First-principles data

r2SCAN predicts that P₂SSe₂ [Immm] (remark: doubtful) has a density of states within about 0.4 eV of the Fermi energy of 0.310 states/eV per atom.
r2SCAN gives PtNiAl₂ [P4/mmm] a cell volume per atom of 13.1 A^3/atom.
MACE-MPA-0 (machine-learned potential) gives AgZnSbO₄ [I4̄] a cell volume per atom of 17.1 A^3/atom.
vdW-DF3-opt2 gives Zr₂Co₂Cu [Immm] a density of states within about 0.2 eV of the Fermi energy of 0.920 states/eV per atom.
PET-OMat-S (machine-learned potential) gives Zn2CdHgS4 [P-42m] a bulk modulus K of 59 GPa.
HSE12 predicts that Mg₂Zr₂Li [I4/mmm] (remark: doubtful: it relaxed to a cell whose proportions differ from the given one's by over 8%) has a C33 of 78.28 GPa, a C44 of 62.45 GPa, a ν (Hill average) of 0.221, a longitudinal sound velocity vl (polycrystalline) of 5.480 km s⁻¹, a shear sound speed (polycrystalline) of 3.280 km s⁻¹ and a Debye temperature from elastic wave velocities of 392.7 K.
PBEsol predicts that Sr₂Ca₄P₃At₃ [C2/m] has a hole conductivity effective mass (directional harmonic mean) of 0.525 m0, a G_VRH of 20.61 GPa, an E_VRH of 51.42 GPa, a largest normal-mode wavenumber at the simulation cell's Brillouin-zone center of 261.0 cm^-1, a ΔE_mix vs. R3̄m Sr₂PAt and R3̄m Ca₂PAt of 6.275 meV per atom and a ν (Hill average) of 0.247.
PET-OMAD-S (machine-learned potential) gives SrZnCuGe2 [I-4m2] a minimum optical phonon frequency ω_min at the Γ point (imaginary modes negative) of 30.55 cm^-1.
LDA gives TaRh2B4 [Immm] a cell volume per atom of 9.2 A^3/atom.
rMS-RPBEl predicts that Ta₂NbIr [Fm3̄m] has a cell volume per atom of 16.5 A^3/atom.
PET-OMat-S (machine-learned potential) gives NaO₃ [P2₁] (+0.5% axial strain in the [001] direction) (remark: without LO-TO splitting) a highest-frequency Γ mode without LO–TO splitting of 1052 cm^-1.
PBEsol gives cubic SnO₂ [Pa3̄] (+0.5% axial strain in the [111] direction) an elastic strain energy of 0.244 meV per atom and a uniaxial tensile stress (negative in compression) of 1.404 GPa.
PBEsol gives CuNiGe₃O₈ [Cm] (under biaxial strain of -1.5% in the (100) plane) (remark: without LO-TO splitting) a highest-frequency Γ mode without LO–TO splitting of 720 cm^-1.
HISS gives Ba2N2Te [C2/m] a minimum optical phonon frequency ω_min at the Γ point (imaginary modes negative) of 63.42 cm^-1.
PBEsol gives Rb₂TlInO₄ [P2/m] a Debye temperature from elastic wave velocities of 308.7 K.
HSE06 gives IrCu [R3̄m] a Debye temperature from elastic wave velocities of 350.3 K.
r2SCAN+D3(BJ)-ATM predicts that Ca3N2 [P-3m1] has a cell volume per atom of 16.9 A^3/atom.
PBEsol gives BaZnPt₂O₆ [Amm2] a hole conductivity effective mass (directional harmonic mean) of 3.173 m0.
PBEsol gives Na4CdN2 [R-3m] a heat of formation of 0.14 eV/atom.
PBEsol predicts that Mg₄SnSe₂Te₃ [R3m] has a heat of formation of -0.84 eV/atom.
PET-OMAD-S (machine-learned potential) gives Ba2RhNbO6 [Fm-3m] a cell volume per atom of 13.0 A^3/atom.
PBEsol gives BaSrPdGa [R3m] a Debye temperature from elastic wave velocities of 95.44 K.
HSE12 gives TaPt [P4/mmm] a density of states within about 0.2 eV of the Fermi energy of 0.362 states/eV per atom and a ⟨vF⟩ of 8.519 10⁵ m/s.
r2SCAN predicts that wurtzite HgS [P6₃mc] has a minimum optical phonon frequency ω_min at the Γ point (imaginary modes negative) of 21.93 cm^-1.